{"compound": "PH2 adsorbed on Al/Ni-terminated NiAl(110)", "method": "rev-vdW-DF2", "minimum adsorbate–surface P–Ni distance [Å]": 2.21, "minimum adsorbate–surface P–Al distance [Å]": 2.79, "intramolecular P–H bond length of the adsorbed species [Å]": 1.43}
{"compound": "PH3 adsorbed on Ni-terminated δ-Ni2Si(100) (axes b < a < c)", "method": "rev-vdW-DF2", "minimum adsorbate–surface P–Ni distance [Å]": 2.15, "intramolecular P–H bond length of the adsorbed species [Å]": 1.42}